| crystal | space group | theory | energy of formation [eV/atom] |
|---|---|---|---|
| MgAuCu₂ | I4/mmm, no. 139 | PET-OMAD-S (machine-learned potential) | -0.2 |